r2SCAN+rVV10 predicts that the (010) face of TlReO₄ (Pbcn, No. 60) has a surface formation energy of 0.19 J/m².
r2SCAN gives the (107) face of Ti₂NbB₄ (Imm2, No. 44) a surface formation energy of 3.25 J/m².
r2SCAN gives the (311) surface of Ni17B8 (Fm-3m) (no spin) (remark: perhaps lowered by a distortion) a surface formation energy of 2.20 J/m².
r2SCAN+rVV10 predicts that the (311) surface of Lu2CdSe4 (Fd-3m) has a surface formation energy of 0.80 J/m².